## gaseous ZnMe(iPr), name: isopropyl(methyl)zinc
ωB97M-V//ωB97X-D3(BJ) results
energy change on structural relaxation of the cation after vertical ionization: -0.56 eV

## gaseous LaBr, name: lanthanum monobromide
ωB97M-V//ωB97X-D3(BJ) results
remark: a ground state's spin is unsure; spin-contaminated; not a one-electron transition, so may not be a spectrum's first strong band
energy change on structural relaxation of the cation after vertical ionization: 0.00 eV

## gaseous Pd(PF3)3, name: tris(trifluorophosphine)palladium
ωB97M-V//ωB97X-D3(BJ) results
energy change on structural relaxation of the cation after vertical ionization: -1.32 eV
energy of the relaxed anion relative to the anion at the neutral geometry: -0.35 eV

## gaseous LaMe2(OH), name: hydroxodimethyllanthanum
ωB97M-V//ωB97X-D3(BJ) results
energy change on structural relaxation of the cation after vertical ionization: -0.92 eV
energy of the relaxed anion relative to the anion at the neutral geometry: -0.03 eV

## gaseous TeI3, name: tellurium triiodide
ωB97M-V//ωB97X-D3(BJ) results
energy change on structural relaxation of the cation after vertical ionization: -0.88 eV
energy of the relaxed anion relative to the anion at the neutral geometry: -0.85 eV

## gaseous InMe, name: methylindium
ωB97M-V//ωB97X-D3(BJ) results
energy change on structural relaxation of the cation after vertical ionization: -0.16 eV

## gaseous WF5(NEtMe), name: (ethylmethylamido)pentafluorotungsten
ωB97M-V//ωB97X-D3(BJ) results
remark: the ion is at best metastable
energy change on structural relaxation of the cation after vertical ionization: -0.97 eV

## gaseous Si(NHSiMe3), name: (trimethylsilylamido)silicon
ωB97M-V//ωB97X-D3(BJ) results
energy change on structural relaxation of the cation after vertical ionization: -0.37 eV

## gaseous IrF(CO)3, name: tricarbonylfluoroiridium
ωB97M-V//ωB97X-D3(BJ) results
energy change on structural relaxation of the cation after vertical ionization: -0.23 eV
energy of the relaxed anion relative to the anion at the neutral geometry: -0.17 eV

## gaseous W(CO)2(NO), name: dicarbonyl(nitrosyl)tungsten
ωB97M-V//ωB97X-D3(BJ) results
energy change on structural relaxation of the cation after vertical ionization: -0.49 eV

## gaseous AlFI2, name: fluorodiiodoaluminium
ωB97M-V//ωB97X-D3(BJ) results
energy change on structural relaxation of the cation after vertical ionization: -0.43 eV
energy of the relaxed anion relative to the anion at the neutral geometry: -1.18 eV

## gaseous AlCl(NHMe), name: chloro(methylamido)aluminium
ωB97M-V//ωB97X-D3(BJ) results
energy change on structural relaxation of the cation after vertical ionization: -1.00 eV
energy of the relaxed anion relative to the anion at the neutral geometry: -0.46 eV

## gaseous Ru(EtCp)Et(CO)2, name: dicarbonyl(ethyl)(ethylcyclopentadienyl)ruthenium
ωB97M-V//ωB97X-D3(BJ) results
energy change on structural relaxation of the cation after vertical ionization: -0.52 eV

## gaseous MoCp(OMe)2, name: (cyclopentadienyl)dimethoxomolybdenum
ωB97M-V//ωB97X-D3(BJ) results
remark: spin-contaminated
energy change on structural relaxation of the cation after vertical ionization: -0.50 eV

## gaseous RuMeF, name: fluoro(methyl)ruthenium
ωB97M-V//ωB97X-D3(BJ) results
energy change on structural relaxation of the cation after vertical ionization: -0.97 eV

## gaseous GaCl2(NH2), name: amidodichlorogallium
ωB97M-V//ωB97X-D3(BJ) results
energy change on structural relaxation of the cation after vertical ionization: -0.57 eV

## gaseous GeMe3(NHMe), name: trimethyl(methylamino)germane
ωB97M-V//ωB97X-D3(BJ) results
energy change on structural relaxation of the cation after vertical ionization: -0.65 eV

## gaseous InH(OH)2, name: hydridodihydroxoindium
ωB97M-V//ωB97X-D3(BJ) results
positive-ion energy change on relaxing from the neutral's geometry (ion undergoes rearrangement): -3.60 eV

## gaseous V(NEtMe)4, name: tetrakis(ethylmethylamido)vanadium
ωB97M-V//ωB97X-D3(BJ) results
energy change on structural relaxation of the cation after vertical ionization: -0.92 eV

## gaseous TeH(vinyl), name: hydrido(vinyl)tellurium
ωB97M-V//ωB97X-D3(BJ) results
energy change on structural relaxation of the cation after vertical ionization: -0.14 eV

## gaseous AlMe(NH3), name: ammine(methyl)aluminium
ωB97M-V//ωB97X-D3(BJ) results
energy change on structural relaxation of the cation after vertical ionization: -0.31 eV

## gaseous MoMe6, name: hexamethylmolybdenum
ωB97M-V//ωB97X-D3(BJ) results
energy change of the cation on relaxation from the neutral geometry (cation consists of weakly bound fragments): -3.30 eV
energy of the relaxed anion relative to the anion at the neutral geometry: -0.65 eV

## gaseous SiOFBr, name: bromofluorooxosilicon
ωB97M-V//ωB97X-D3(BJ) results
energy change on structural relaxation of the cation after vertical ionization: -0.55 eV
energy of the relaxed anion relative to the anion at the neutral geometry: -1.23 eV

## gaseous MoOCl(OtBu), name: (tert-butoxo)chlorooxomolybdenum
ωB97M-V//ωB97X-D3(BJ) results
energy change on structural relaxation of the cation after vertical ionization: -0.49 eV
energy of the relaxed anion relative to the anion at the neutral geometry: -0.16 eV